Simulation summary

crystal  symmetry  case  method  remark  result
CH3C(O)2CHC(CH)O adsorbed on Ir(100)  -  -  r²SCAN+rVV10//rev-vdW-DF2  the same calculation in rev-vdW-DF2 missed its lab check  formation energy (against CH4(g), H2O(g) and H2(g)) 5.18 eV
sinoite (Si$_{2}$N$_{2}$O)  -  B$_\text{Si}$-V$_\text{N}$, energetically preferred configuration in each charge state  DD-r²SCAN  the pair may not be bound; not checked against measurements  lowest principal value of the elastic dipole (positive if it expands the crystal) (charge -2, Fermi level at the valence band top) -5.6 eV; middle principal value of the elastic dipole (positive if it expands the crystal) (charge -2, Fermi level at the valence band top) 6.9 eV; highest principal value of the elastic dipole (positive if it expands the crystal) (charge -2, Fermi level at the valence band top) 11.8 eV
H_i defect in amorphous In-W-Zn oxide, cation ratio In:W:Zn = 3:1:2  -  defect charge -1, H bridging two In at 1.79 and 1.99 Å, H to nearest O 2.41 Å  DFT (r2SCAN)  a learned potential made the glass; this method's wavenumbers just missed their lab check  highest harmonic wavenumber of H 1615 cm-1; Bader charge of H -0.39 e
the reaction SiH3N(CH3)2* → SiH2N(CH3)2* + H* on Ni/Si-terminated NiSi(111) precovered with 0.6 iPr-dad per nm²  -  1.54 nm² cell, iPr-dad: 1,4-diisopropyl-1,4-diazabutadiene  r²SCAN+rVV10//rev-vdW-DF2  the same calculation in rev-vdW-DF2 missed its lab check on clean surfaces' barriers  energy of the transition state relative to the gas-phase reactant -1.48 eV
monoclinic HfO$_{2}$  P2$_{1}$/c, monoclinic  Mg$_\text{Hf}$-Sn$_\text{Hf}$, energetically preferred configuration in each charge state  hybrid DFT (HSE06)  the pair may not be bound; not checked against measurements  relaxation volume (charge -4, Fermi level at the valence band top) 17.9 Å³; relaxation volume (charge -4, Fermi level at the conduction band bottom) 17.7 Å³; slope of the formation energy with tensile biaxial strain in the (001) plane (charge -4, Fermi level at the valence band top) -361 meV/%; slope of the formation energy with tensile strain under uniaxial stress along [100] (charge -4, Fermi level at the valence band top) -262 meV/%
wurtzite AlN  P6$_{3}$mc, hexagonal  Pd$_\text{Al}$ center, charge 0, spin 3/2, about C3v symmetry, nucleus: Al with 4 N at 1.87 to 1.90 Å, 3.11 Å from the atom with the most spin, mean of 3 alike  DD-PBE0 on HSE06 geometries  the isotropic part lacks core polarization  isotropic ²⁷Al hyperfine coupling a -0.99 MHz; axial ²⁷Al hyperfine coupling b (A∥ = a + 2b) 0.45 MHz
a-Hf$_{0.5}$Zr$_{0.5}$O$_{2}$/a-SiO$_{2}$ interface with a nearby oxygen vacancy  -  1.2 Å into the amorphous Hf0.5Zr0.5O2 from interface 1, total charge +2, reaction: H in the O vacancy + H on a nearby anion → the vacancy + H2  r²SCAN + transition-state theory with a kT/h prefactor  one path at one site in one model; may include a change elsewhere in the stack; not checked against measurements  log10 of the zero-point-corrected forward rate per second (at 125 °C) 0.7; log10 of the zero-point-corrected forward rate per second (at 400 °C) 5.9; log10 of the zero-point-corrected reverse rate per second (at 125 °C) 1.0; log10 of the zero-point-corrected reverse rate per second (at 400 °C) 6.1
wurtzite GaN  P6$_{3}$mc, hexagonal  Be$_\text{Ga}$-Fe$_\text{Ga}$, charge 0, spin 3, about C1 symmetry, nucleus: Ga with 4 N at 1.93 to 1.95 Å, 4.5 Å from the atom with the most spin  r²SCAN on HSE06 geometries  a state with opposed spins is lower; not HSE06's ground state  quadrupole coupling eQVzz/h of ⁶⁹Ga 13.6 MHz; net spin on the atom (in its Voronoi cell) -0.006 electrons
non-crystalline In-Ga oxide of metal composition In:Ga = 1:1  -  Ga atom (bonded to 5 O at 1.86 to 2.08 Å) (the lower in coupling of 2 such), no defects, quench #6  LAK on r²SCAN geometries  such values missed their lab check; a learned potential made the glass  quadrupole coupling C_Q of ⁷¹Ga -11.7 MHz
reaction Al(N(CH3)2)2* → Al(N(CH3)2)* + N(CH3)2* on RuAl(110)  -  -  non-spin-polarized r²SCAN+rVV10//rev-vdW-DF2 in VASP  the same calculation in rev-vdW-DF2 missed its lab check; these minima needn't be the lowest  forward barrier from the local minimum just before the transition state 0.250 eV; reverse barrier from the local minimum just after the transition state 0.401 eV
Co  Fm$\bar{3}$m, cubic  adsorbed N* on the (111) facet, (332) vicinal, no reconstruction, step B (close-packed, triangular microfacet), 11.3 Å terraces, 1 N/7.3 Å of step  r²SCAN+rVV10 on rescaled PBEsol geometries  this method missed its lab check; a single point with large forces left, so relaxing it would change the energy  binding energy to the step (from its best terrace site to its best step site, positive if it gathers at steps) 0.17 eV; change in the step energy per length (on moving the N from the terrace to the step) -22 meV/Å; log10 of the ratio of its best step site's occupancy to its best terrace site's (dilute Boltzmann estimate at 25 °C) 2.8; log10 of the ratio of its best step site's occupancy to its best terrace site's (dilute Boltzmann estimate at 200 °C) 1.8; log10 of the ratio of its best step site's occupancy to its best terrace site's (dilute Boltzmann estimate at 400 °C) 1.3
alpha-As$_{2}$Te$_{3}$  -  Ba$_\text{As}$ center, Wyckoff letter i, multiplicity 4, bonded to 3 Te, mean bond length 2.67 Å  r²SCAN+rVV10 with HSE06 band edges  a lower state may be missing; a charge may not be stable; not converged with the cell's size; spin-orbit coupling matters here, and is left out; this method missed its lab check  transition level above valence band (+1/-1) 0.07 eV; transition level below conduction band (+1/-1) 0.69 eV
AlI(CH$_{3}$CH(CH$_{2}$)CH$_{3}$)2 adsorbed on the Al-terminated (110) surface of D0₂₃ ZrAl$_{3}$  -  -  optB88-vdW//rev-vdW-DF2  the same calculation in rev-vdW-DF2 missed its lab check on binding energies; some starts fell apart, so it may be short-lived  harmonic free energy of adsorption at 10 Pa (200 °C) -0.17 eV; harmonic free energy of adsorption at 10 Pa (300 °C) 0.13 eV; harmonic free energy of adsorption at 10 Pa (400 °C) 0.43 eV
wurtzite Al$_{0.67}$Sc$_{0.33}$N(0001) film sandwiched between two Pt(111) electrodes under short-circuit boundary conditions  -  8 cation planes thick, ordered alloy with zigzag chains of the rarer cation, fcc Pt strained to fit the film, abrupt single-domain model, with Hf in place of all the outermost cations at its top interface, polarized toward the top interface  TASK on r²SCAN+rVV10 geometries  not checked against measurements  shift of the top interface's electron barrier from the stoichiometric interface's -1.35 eV
zinc-blende CdS  -  Au$_\text{i}$ center  hybrid DFT (HSE06)  a lower state may be missing; this method missed its lab check  highest stable charge 1 e; lowest stable charge 0.00 e
Si$_{4}$O$_{5}$N$_{2}$ on a Si(001) substrate  -  Si dangling bond (backed by three Si, a centre of the Pb family) with added SH near the interface, Si side of interface 1, d = 0.9 Å  DFT (r2SCAN)  one site in one model; the site was built around H, so may be tight; a lower structure may be missing; not checked against measurements  binding energy (positive if bound) relative to a free SH radical (charge 0 before and after) 1.22 eV; binding energy (positive if bound) relative to a free SH radical (Fermi level at the VBM of Si) 1.22 eV; binding energy (positive if bound) relative to a free SH radical (Fermi level at mid-gap of Si) 1.22 eV; binding energy (positive if bound) relative to a free SH radical (Fermi level at the CBM of Si) 1.22 eV
Ta$_{2}$N  P$\bar{3}$1m, trigonal  phosphorus diffusing interstitially, P replacing N at rest, the N atom expelled, fastest in-plane direction of (001), under 1 bar of P2 gas, ideal dilute solution, no compound phase  PBEsol + harmonic transition-state theory on rescaled r²SCAN geometries and vibrations  not checked against measurements; the lowest interstitial has a host atom off its site, which may take a high barrier to reach; in the undisturbed crystal it would dissolve less, bind to vacancies more strongly and perhaps move faster; one saddle of the network is mostly a move of host atoms, with an assumed prefactor; reaching this path from the most stable site may cost more  log10 of the permeability in atoms/(m s) (100 °C) -34.1; log10 of the permeability in atoms/(m s) (400 °C) -11.3; log10 of the permeability in atoms/(m s) (800 °C) -0.6
prereaction complex for the ligand exchange RuO(CH$_{3}$)$_{2}$F$_{2}$(g) + Al(CH$_{3}$)$_{3}$(g) → RuO(CH$_{3}$)$_{3}$F(g) + Al(CH$_{3}$)$_{2}$F(g)  -  spin singlet  r²SCAN-D4//ωB97X-D3(BJ)  not checked against measurements  enthalpy at 298 K relative to the separated reactants -55.5 kJ/mol
ZrSiO4  I41/amd  P on Si's site, net spin 0 μB at charge +1 and 1 μB at charge 0  HSE06 + one-dimensional multiphonon theory  one charge is never the lowest (negative U); from an extrapolated curve; near or past the s-wave limit, so it only shows fast capture; such values missed their lab check badly, and real capture can be far faster  direct multiphonon capture cross-section at 300 K (electron capture at charge +1) 1.8e-13 cm²; direct multiphonon capture cross-section at 150 K (electron capture at charge +1) 3.7e-13 cm²; direct multiphonon capture cross-section at 450 K (electron capture at charge +1) 1.1e-13 cm²; direct multiphonon capture coefficient at 300 K (electron capture at charge +1) 1e-06 cm³/s; activation energy of the capture cross-section near 300 K (electron capture at charge +1) -0.03 eV
Se monovacancy in free-standing puckered GeSe monolayer  -  -  hybrid DFT (HSE06)  an unsure charge correction; a charge is only barely stable; such values missed their lab check  transition level above valence band (+2/+1) -0.30 eV; transition level below conduction band (+2/+1) 2.21 eV; transition level relative to the vacuum level (+2/+1) -5.42 eV
2H-MoS$_{2}$  P6$_{3}$/mmc, hexagonal  V$_\text{S}$-H$_\text{i}$, 2H polytype, at the measured lattice, charge -1, C3v symmetry, local vibrational mode: the highest of 2  RPBE  -  harmonic wavenumber 1090 cm-1
zinc-blende GaAs  F-43m  Rh on Ga's site, net spin 1 μB at charge +1 and 2 μB at charge 0  DD-r²SCAN  the spin is unsure; such barriers missed their lab check, and real ones can be far lower  Marcus capture barrier (electron capture at charge +1) 1.31 eV; Marcus capture barrier (hole capture at charge 0) 0.16 eV
gaseous In(CH2Ph)Cl2  -  name: (benzyl)dichloroindium  G0W0@ωB97X-D3(BJ)//ωB97X-D3(BJ)  not checked against measurements  binding energy of occupied level 20 (counted from the highest, with levels of like energy grouped) 23.8 eV; binding energy of occupied level 21 (counted from the highest, with levels of like energy grouped) 24.3 eV; binding energy of occupied level 22 (counted from the highest, with levels of like energy grouped) 25.4 eV; binding energy of occupied level 23 (counted from the highest, with levels of like energy grouped) 25.5 eV; binding energy of occupied level 24 (counted from the highest, with levels of like energy grouped) 25.7 eV; binding energy of occupied level 25 (counted from the highest, with levels of like energy grouped) 26.8 eV
reaction of F⁻ and NH$_{4}$⁺ with Ge(GeH$_{3}$)$_{2}$(OH)-GeH$_{3}$ in water breaking the Ge-Ge bond (cluster model of Ge)  -  adduct-free direct pathway, 1 M etchant as a preformed complex, 3 added explicit waters  PBE0-D3(BJ)/SMD//B3LYP-D4  this method missed its lab check  Gibbs energy of the reactant complex relative to the separated reactants (25 °C) 19.7 kJ/mol; Gibbs energy of the intermediate relative to the separated reactants (with the bond broken and a new group on the center, 25 °C) 113.0 kJ/mol; Gibbs energy of the second transition state relative to the separated reactants (H transfer, 25 °C) 127.1 kJ/mol; Gibbs energy of the product complex relative to the separated reactants (25 °C) 49.2 kJ/mol